With LAK, we obtain for Rb₂PdBrCl₂I in Amm2, #38 a mixing energy relative to Rb₂PdCl₃I and Rb₂PdBr₃I in the Amm2 structure of -3.685 meV atom⁻¹.